Simulation summary

ordered AlSe0.5S0.5 (P63mc, hexagonal), two-dimensional structure, 3 layers thick by r2SCAN+D4 -> hole eff. mass (directional harmonic avg.) 4.393 m₀